Q: What does HISS give for V_O with added F near the a-HfO2/a-InGaZn4O7 interface (0.1 Å into the amorphous InGaZn4O7 from interface 2) (remark: one site in one model; shallow levels aren't counted)?
A: The charge state stable throughout the band gap of amorphous InGaZn4O7 is 1 e.

Q: What does HSE06 give for In replacing Al near the interface of an amorphous Al2O3 layer on amorphous InGaZn4O7 (0.2 Å into the amorphous InGaZn4O7 from interface 1, at a site bonded to 5 O) (remark: one site in one model; shallow levels aren't counted)?
A: The charge state stable throughout the band gap of amorphous InGaZn4O7 is 0.00 e.